According to vdW-DF3-opt1, HfZrNb₂Si₂ [I4mm, tetragonal] (remark: doubtful: it includes the strain energy of another functional's geometry) has a heat of formation of -0.73 eV/atom.
According to r²SCAN, a neutral Pt vacancy in a sheet of AcPtI (24-atom cell) has a separation of the outermost nuclei along the surface normal of 8.294 angstrom, an avg. 1NN radial relaxation around the defect (+ outward, − inward) of -0.286 angstrom and a maximum host-atom displacement of 0.538 angstrom.
At the HSE level, LaZnAl(110) surface [C2/m, monoclinic] (15.8 Å film) (remark: doubtful: it includes the strain energy of another functional's geometry) shows an E_surf of 1.39 J m⁻².
According to PET-OMat-S (machine-learned potential), V₂Ni₈AlGa [P1̄, triclinic] has a heat of formation of -0.28 eV/atom.
According to r²SCAN, a neutral O vacancy in SrRuO₃ [R3̄c, rhombohedral] (30-atom cell) has a largest local spin magnetic moment μ_spin of 1.270 μ_B.
At the WC level, SrRu₂Ge₂(101) surface [I4/mmm, tetragonal] (7.9 Å film) shows a density of states within about 0.2 eV of the Fermi energy of 0.779 states/eV per atom.
According to PET-OMAD-S (machine-learned potential), Sr₂AsI(112̄0) surface [R3̄m, rhombohedral] (4.6 Å film) has an E_surf of 0.54 J m⁻².
At the r²SCAN+SOC level, Ta₄Nb₄AsP₇ [Cm, monoclinic] shows a density of states within about 0.4 eV of the Fermi energy of 0.184 states/eV per atom.
According to PET-OMAD-S+D3(BJ) (machine-learned potential), a Ga atom occupying a Si lattice site (site 3 of 3) in Si₇CGe₆ [R3, rhombohedral] (1 in 14) has a substitutional energy of 0.24 eV.
At the HSE level, a (001) slab of NiCu (about 12 Å thick, with Ag for the outermost Cu) shows a calculated VBM–CBM gap of 0.00 eV.
At the PET-OMat-S (machine-learned potential) level, CaLa2Zn [Immm] shows a heat of formation of -0.10 eV/atom.
According to r²SCAN+rVV10, Pd substituting for Ir in LaCuIrGe2 [I-4m2] (1 in 5) has a density of states within about 0.4 eV of the Fermi energy of 0.567 states/eV per atom.